Computed values

We ran r2SCAN ΔSCF on r2SCAN+rVV10 geometries on an S atom (bonded to 2 Si of the surface) of adsorbed atomic S on Si(111), with one H on each top Si atom (coverage 0.87 per nm²) (remark: not checked against measurements; at best metastable, as a reacted form is lower; a bond of the surface opens) and found that its E_B(S 2p3/2) − E_B(S 2p3/2 of S bonded to 2 H in gas-phase H2S) is -3.93 eV, its initial-state S 2p3/2 chemical shift referenced to S bonded to 2 H atoms in the free H2S molecule is -0.39 eV and its final-state relaxation contribution to the S 2p3/2 chemical shift from sulfur bonded to 2 hydrogen atoms in the free H2S molecule is -3.54 eV.